Task: estimate the r²SCAN+U result for double perovskite MoMnBa<sub>2</sub>O<sub>6</sub>.
Answer: lead of the lowest order, collinear or not, over parallel spins 12 meV per magnetic atom